First-principles data

At the PBE level, a (010) slab of Hf₃WO₈ (Cmmm, #65) (d_slab = 3.5 Å) shows a surface energy of 1.1 J/m².
According to PBE, a film with its surfaces parallel to the (110) planes of BaS (~11 Å thick, outermost Ba replaced by Ca) has an ionization energy of 4.5 eV.